r2SCAN with the coupling to phonons predicts that hexagonal S2 Sc3 Se1 (space group P6₃/mmc) (spin-orbit: if heavy) has a Sommerfeld coefficient γ (r2SCAN, SOC-corrected where applicable) of 13.33 mJ/(mol K²).

r2SCAN with the coupling to phonons predicts that tetragonal Ag1 Zr2 (space group I4/mmm) (spin-orbit: if heavy) has a Sommerfeld coefficient γ (r2SCAN, SOC-corrected where applicable) of 4.99 mJ/(mol K²).